## Cu2ReO3(CN)3 [R3]
r²SCAN results
energy of formation: -0.21 eV per atom

## CsCl-type PbS
r²SCAN results
energy of formation: -0.40 eV per atom
experiment: PbS (Fm-3m): formation enthalpy = -100 kJ/mol (298 K)

## ordered Rb0.5K0.5SnI3 [R3, No. 146]
r2SCAN+rVV10 results
energy of formation: -0.98 eV per atom

## MgBrCl [P21/c, No. 14]
HSE06+D3 results
energy of formation: -1.90 eV per atom